DFT results

| compound | space group | case | functional | result |
|---|---|---|---|---|
| SrCa2NAs | P4/mmm | on the lattice of SrCa2NSb | HSE06 hybrid DFT | mean distance to the nearest neighbour 2.670 Å; mean distance from the As site to its 12 nearest neighbours 3.515 Å |
| KLa2NbO6 | #12 | +2% biaxial strain in the (001) plane, other dimensions held | HSE06 hybrid DFT | mean distance to the nearest neighbour 2.137 Å; shortest distance from K to its first shell of neighbours 2.680 Å; longest distance from K to its first shell of neighbours 3.129 Å |
| AlRhRu | #63 | on the lattice of RuCoAl | r2SCAN meta-GGA | mean distance to the nearest neighbour 2.475 Å; mean distance from the Rh site to its 14 nearest neighbours 2.727 Å |
| CdS | P63mc | - | r2SCAN meta-GGA | mean distance to the nearest neighbour 2.545 Å; lattice constant a 4.158 Å; lattice constant c 27.13 Å; mean distance from the Cd site to its 4 nearest neighbours 2.545 Å |
| rock-salt strontium oxide | #225 | +2.25% uniaxial strain along [001], other dimensions held | r2SCAN meta-GGA | mean distance to the nearest neighbour 2.585 Å; shortest distance from Sr to its first shell of neighbours 2.585 Å; longest distance from Sr to its first shell of neighbours 2.643 Å |
| Al4V2Y | #139 | on the lattice of YNb2Al4 | r2SCAN meta-GGA | mean distance to the nearest neighbour 2.748 Å; mean distance from the V site to its 10 nearest neighbours 2.820 Å |
| HfN4VZr2 | #47 | on the lattice of HfZr2TiN4 | GGA-PBEsol | mean distance to the nearest neighbour 2.213 Å; mean distance from the V site to its 6 nearest neighbours 2.222 Å |
| AgLaSi | #109 | on the lattice of LaZnSi | r2SCAN meta-GGA | mean distance to the nearest neighbour 2.713 Å; mean distance from the Ag site to its 3 nearest neighbours 2.461 Å |
| AgNi5 | #47 | on the lattice of AgCu5 | r2SCAN meta-GGA | mean distance to the nearest neighbour 2.482 Å; mean distance from the Ni site to its first shell of neighbours 2.561 Å |
| HfSeTe | #156 | +3.6% uniaxial strain along [11-20], other dimensions held | r2SCAN+D3(BJ) | mean distance to the nearest neighbour 2.760 Å; shortest distance from Te to its first shell of neighbours 2.857 Å; longest distance from Te to its first shell of neighbours 2.908 Å |
| Br4CsH2K | #97 | on the lattice of CsKH2Cl4 | HSE06 hybrid DFT | mean distance to the nearest neighbour 2.130 Å; mean distance from the Br site to its first shell of neighbours 1.685 Å |
| InMgPdTi | #99 | on the lattice of MgTiCuIn | r2SCAN meta-GGA | mean distance to the nearest neighbour 2.765 Å; mean distance from the Pd site to its 12 nearest neighbours 2.822 Å |